* Br1 Ce2 Cl5 (Pm, no. 6): r²SCAN+U volume per atom 27 Å^3/atom
* Ag1 In8 Sr2 (P4/mmm, no. 123): r²SCAN CIE L* 91, CIELAB a* 0.00, b* 1, C*ab 1
* Ge1 La2 O2 S3 (Pnma, no. 62): r²SCAN electron effective mass along [100] 1.1 m₀, electron effective mass along [001] 1.5 m₀, b-axis electron effective mass 2.2 m₀
* F8 Si1 Sr2 (C2/m, no. 12): r²SCAN ΔE_hull 37 meV/atom, atomization energy per atom 5.28 eV atom⁻¹, ρ 3.80 g/cm³
* Fe1 Mo1 V2 (P4/mmm, no. 123): r²SCAN volume per atom 13 Å^3/atom
* C2 Ho1 K1 O6 (C2/c, no. 15): r²SCAN shifted to the HSE06 gap long-wavelength limit of the optical refractive index n∞ 1.64, ε_inf 2.68, refractive index at a wavelength of 589 nm 1.65, long-wavelength refractive-index anisotropy 0.123, birefringence at 589 nm 0.128, Abbe value 63
* Ga1 La1 Pt1 Zn2 (Imm2, no. 44): r²SCAN DOS at the Fermi level 0.64 per eV per atom
* C12H15ClN2OS (P-1, no. 2): r²SCAN+rVV10 theoretical energy band gap 4.1 eV
* P1 Sb1 Y2 (R-3m, no. 166): r²SCAN+rVV10 unscreened Drude plasma energy 2.41 eV, smallest eigenvalue of the unscreened plasma frequency tensor 2.22 eV, lowest plasmon frequency 15.66 eV, opaque-surface solar absorptance α_sol 62 %, T_lum (film thickness 10 nm) 43 %, energy width ΔE of the hyperbolic window 0.00 eV
* Ag2 C2 Ca1 O6 (R-3, no. 148): r²SCAN+SOC valence-band spin splitting Δv 0.00 meV, valence-band spin-splitting coefficient α 0.00 eV Å, conduction band spin-splitting energy 0.00 meV, linear spin-splitting coefficient of the conduction band 0.00 eV Å
* Cl1 O5 P1 Rb6 (F-43m, no. 216): r²SCAN 4p orbital population per Rb atom (occupied states) 6.0, centroid of the occupied Rb 4p PDOS (E_VBM = 0) -10.81 eV, 3p orbital population per P atom (occupied states) 1.1, centroid of the occupied P 3p PDOS (E_VBM = 0) -5.12 eV, 2p orbital population per O atom (occupied states) 5.2, centroid of the occupied O 2p PDOS (E_VBM = 0) -2.26 eV
* As1 P2 Te3 Y6 (C2/m, no. 12): r²SCAN+rVV10 optical absorption per unit volume of a small spherical particle in water between 400 and 700 nm 11 μm²/μm³, optical absorption per unit volume of a small spherical particle in water between 700 and 1350 nm 14 μm²/μm³
* BaPdPtSn2 (I-4m2): r²SCAN 5p orbital population per Ba atom (occupied states) 6.0, EF-referenced center of mass of the occupied Ba 5p partial DOS -13.67 eV, 4d orbital population per Pd atom (occupied states) 9.4, EF-referenced center of mass of the occupied Pd 4d partial DOS -3.11 eV, 5d orbital population per Pt atom (occupied states) 9.2, EF-referenced center of mass of the occupied Pt 5d partial DOS -3.21 eV
* As4 Co3 La2 Ru1 (P-4m2, no. 115): r²SCAN EF-referenced center of mass of the occupied Ru 4d partial DOS -2.41 eV, 4s orbital population per As atom (occupied states) 1.5, EF-referenced center of mass of the occupied As 4s partial DOS -11.74 eV, 4p orbital population per As atom (occupied states) 3.6, EF-referenced center of mass of the occupied As 4p partial DOS -4.18 eV
* As1 In3 Te3 (Cm, no. 8): GW (G0W0 from HSE06) theoretical Eg (direct) 0.73 eV, Z(VBM) 0.75, quasiparticle weight at the conduction band minimum 0.78, theoretical E_gap with SO coupling 0.69 eV, theoretical min. direct gap (incl. SOC) 0.69 eV
* Ag1 In2 S4 (Fd-3m, no. 227): r²SCAN reflectance at a wavelength of 450 nm 17 %, reflectance at a wavelength of 550 nm 12 %, reflectance at a wavelength of 633 nm 11 %, reflectance at a wavelength of 650 nm 11 %